crystal	space group	case	method	remark	result	lab value
MgAl2O4	Cmcm	+2.25% uniaxial strain along [100], other dimensions held	r²SCAN+D3(BJ)-ATM	-	average ε∞ 3.113; long-wavelength index of refraction (isotropic average) 1.764	unstrained MgAl2O4 (Fd-3m): electronic permittivity 3 (from n squared); unstrained MgAl2O4 (spinel, Fd-3m): refractive index 1.718 (at 589 nm, red gem spinel)
Cd2ZnS3	No. 36	-	DFT-r2SCAN	-	average ε∞ 5.423; long-wavelength index of refraction (isotropic average) 2.329	-
ordered Hf0.5Ti0.5GeO4	No. 82	at 2 GPa	r²SCAN+D3(BJ)-ATM	-	average ε∞ 5.152; long-wavelength index of refraction (isotropic average) 2.270; extraordinary minus ordinary refractive index -0.088	-
ordered Mg0.25Cd0.25Hg0.25Zn0.25Se	No. 6	-	HLE16	-	average ε∞ 5.346; long-wavelength index of refraction (isotropic average) 2.312	-
ordered KTa0.5Nb0.5O3	No. 44	-	SOGGA	-	average ε∞ 5.507; long-wavelength index of refraction (isotropic average) 2.347	KTa0.5Nb0.5O3 (alloy): refractive index 2.275 (film, at 488 nm)
CaNbNO2	P4mm	-	DFT-r2SCAN	-	average ε∞ 4.731; long-wavelength index of refraction (isotropic average) 2.175; extraordinary minus ordinary refractive index 0.079	-
SnSrK2Te4	No. 121	+0.75% uniaxial strain along [100]	DFT-PBEsol	doubtful	average ε∞ 7.335; long-wavelength index of refraction (isotropic average) 2.708	-
V2ScYO8	No. 82	-	DFT (LDA)	-	average ε∞ 5.671; long-wavelength index of refraction (isotropic average) 2.381; extraordinary minus ordinary refractive index -0.131	-
AlTlZnS3Te	No. 1	-	DFT-PBEsol	doubtful	average ε∞ 9.855; long-wavelength index of refraction (isotropic average) 3.139	-
HfPbO3	No. 46	-	PBEsol+U	-	average ε∞ 5.709; long-wavelength index of refraction (isotropic average) 2.389	-
ordered Mg2Si0.5Ge0.5O4	No. 156	-	DFT-r2SCAN	-	average ε∞ 2.841; long-wavelength index of refraction (isotropic average) 1.686; extraordinary minus ordinary refractive index 0.044	-
BaSrSc4S4Se4	C222	-	DFT-r2SCAN	-	average ε∞ 5.058; long-wavelength index of refraction (isotropic average) 2.249	-
BaHBrCl	No. 6	-	DFT (LDA)	-	average ε∞ 3.256; long-wavelength index of refraction (isotropic average) 1.805	-
SnZrTe4	No. 82	on the lattice of TiSnTe4	DFT-r2SCAN	doubtful	average ε∞ 10.79; long-wavelength index of refraction (isotropic average) 3.285	-
BiSeO	I4/mmm	-	EV93	doubtful	average ε∞ 10.72; long-wavelength index of refraction (isotropic average) 3.275	-
Mg6Se5S	No. 189	-	HLE16	-	average ε∞ 5.268; long-wavelength index of refraction (isotropic average) 2.295; extraordinary minus ordinary refractive index -0.022	-